DFT results

[Ti(C2O4)3]²⁻ anion in water, distorted octahedral, singlet, ligand bound by 6 carboxyl O; ligand, in any protonation state: oxalate | B3LYP-D4/C-PCM with no outer waters | d(Ti–O_carboxyl): 1.967 Å